Simulation summary

Crystal & Case & Method & Remark & E(+1/-1) − E$_v$, 1L-WSe$_2$ [eV] \\
\hline
interstitial H near the interface of amorphous HfO2 on monolayer WSe2 & 0.4 Å into the monolayer WSe2 from interface 1, bonded to 1 O at charge +1, bonded to 1 Hf at charge -1 & HISS & one site in one model; its depth differs with its charge; the same calculation in HSE06 missed its lab check & 1.39 \\